DFT (r2SCAN) gives monoclinic Mn9Ti2Zr (space group C2/m) an atomic volume of 14.8 Å3/atom. DFT (r2SCAN) predicts that orthorhombic CuTiMg14 (space group Amm2) has an abs(CQ) for Cu of 14.4 MHz and a highest NQR transition frequency for Cu of 7.29 MHz. DFT (r2SCAN) gives TmPdGa (space group Pnma) a resistivity–mean free path product along the worst axis of 23.7 ×10⁻¹⁶ Ω m². r²SCAN+rVV10 gives C10H13NO (space group P1) a m*h (∥ [111]) of 4.3 m_0, a hole effective mass at 4 degrees from the crystallographic a direction of 8.5 m_0 and an effective mass of holes at an angle of 4° to [01−1] of 23 m_0.